DFT results

At the HSE level, a Si atom (bonded to 1 H at 1.47 Å and 3 C at 1.88 to 1.89 Å; 0.8 Å into the 4H-SiC from the interface at the Si face (0001) of 4H-SiC) in a stack of polar-face SiO₂/4H-SiC interface model 2 (remark: one small model of the interface) shows a net charge on Si from ground-state IAO population analysis of 0.91 e.
At the HSE level, a Si atom (bonded to 1 O at 1.61 Å, 1 H at 1.67 Å and 2 Si at 2.36 to 2.46 Å; bonded to the added H; 0.1 Å into the Si from the interface) at interstitial H (charge +1; 0.2 Å into the Si from the interface) in a stack of SiO2 on Si(001) (model 2) (remark: one small model of the interface; includes a wider rearrangement of the stack; atoms move off their sites) shows a net charge on Si from ground-state IAO population analysis of 0.70 e.